the aqueous oxidation of the Si-H bond of Si-H at a corner of a ten-atom cage cut from silicon and capped with H, as on a (111) face (a cluster model of silicon) by H2O2, 3 further explicit waters, etchant at 1 mol/L, multistep oxidation | r²SCAN-D4/SMD//B3LYP-D4 (remark: this method missed its lab check) | effective activation Gibbs energy at 25 °C (maximum rise above the lowest preceding minimum, reactants included) 102.8 kJ/mol | log10 of the Eyring rate constant per bond (s⁻¹) at 25 °C and 1 M etchant -5.2
aqueous reaction of H<sub>3</sub>PO<sub>4</sub> with Si(NH<sub>2</sub>)F<sub>2</sub>–NH<sub>2</sub> (a molecular model of silicon nitride) to cleave the Si–N linkage, extra explicit waters: 3, etchant: 1 M, mechanism: associative | r²SCAN-D4/SMD//B3LYP-D4 (remark: this method missed its lab check; ωB97M-V's Si-N barriers are far below those from measured etch rates) | effective activation Gibbs energy at 25 °C (maximum rise above the lowest preceding minimum, reactants included) 56.5 kJ/mol | log10 of the Eyring rate constant per bond (s⁻¹) at 25 °C and 1 M etchant 2.9
splitting of the silicon model compound SiH<sub>2</sub>(SiH<sub>3</sub>)-SiH<sub>3</sub> at the Si-Si bond by HF in water, 3 extra explicit H2O, [etchant] = 1 M, associative alternative to the lowest pathway found | ωB97M-V/C-PCM//B3LYP-D4 (remark: this method missed its lab check) | effective activation Gibbs energy at 25 °C (maximum rise above the lowest preceding minimum, reactants included) 120.6 kJ/mol
aqueous SiH<sub>2</sub>(GeH<sub>3</sub>)-GeH<sub>3</sub> + H<sub>3</sub>PO<sub>4</sub> reaction (Si–Ge cleavage, SiGe cluster model), extra explicit waters: 3, etchant: 1 M, mechanism: direct (no adduct), path: alternative to the lowest found | ωB97M-V/SMD//B3LYP-D4 (remark: this method missed its lab check; ωB97M-V's barriers for Ge and SiGe are far above those from measured etch rates) | effective activation Gibbs energy at 25 °C (maximum rise above the lowest preceding minimum, reactants included) 116.4 kJ/mol
wet-etch reaction in which liquid water breaks the Si-Si bond of silicon modeled as a SiH<sub>2</sub>(OH)-Si(OH)<sub>3</sub> cluster, extra explicit H2O: 3, medium: pure water, mechanism: associative | DLPNO-CCSD(T)/CBS//B3LYP-D4 plus ωB97M-V/SMD solvation (remark: this method missed its lab check) | effective activation Gibbs energy at 25 °C (maximum rise above the lowest preceding minimum, reactants included) 130.1 kJ/mol | log10(k<sub>Eyring</sub>/s⁻¹) per bond at 25 °C in pure water -10.0
oxidation of the Si–H bond in the SiGe cluster model Si(GeH<sub>3</sub>)F<sub>2</sub>–H by H<sub>2</sub>O<sub>2</sub> in aqueous solution, stepwise oxidative pathway, 1 M etchant, 3 added explicit waters | PBE0-D3(BJ)/SMD//B3LYP-D4 (remark: this method missed its lab check) | effective activation Gibbs energy at 25 °C (maximum rise above the lowest preceding minimum, reactants included) 70.9 kJ/mol | log10 of the Eyring rate constant per bond (s⁻¹) at 25 °C and 1 M etchant 0.4
the aqueous cleavage of the B-O bond of [B(OH)3-OSiH3]⁻ (a cluster model of borosilicate glass) by F⁻, 3 further explicit waters, etchant at 1 mol/L, dissociative path | PBE0-D3(BJ)/SMD//B3LYP-D4 (remark: this method missed its lab check; continuum solvation is poor at so high a charge) | effective activation Gibbs energy at 25 °C (maximum rise above the lowest preceding minimum, reactants included) 58.0 kJ/mol | log10 of the Eyring rate constant per bond (s⁻¹) at 25 °C and 1 M etchant 2.6
HF-induced Si–Si bond breaking in water at a SiHF-Si edge position of the H-passivated Si10 cage mimicking Si(100), 3 extra explicit H2O, [etchant] = 1 M, associative alternative to the lowest pathway found | PBE0-D3(BJ)/SMD//B3LYP-D4 (remark: this method missed its lab check) | effective activation Gibbs energy at 25 °C (maximum rise above the lowest preceding minimum, reactants included) 88.7 kJ/mol